{"formula": "Ag₂BaP₂Sr (0001)", "sg": "P3̄m1, No. 164", "case": "half a layer of Ba termination above AgP, from the bulk band edges", "xc": "r²SCAN+rVV10", "remark": "The ionisation energy lies outside the usual range, so it may be wrong", "ionization potential (IP) [eV]": 1.47}
{"formula": "BiF₃N₂ (001)", "sg": "P2₁/m, No. 11", "case": "N termination above N and 2 F, from the bulk band edges", "xc": "r²SCAN+rVV10", "ionization potential (IP) [eV]": 8.31}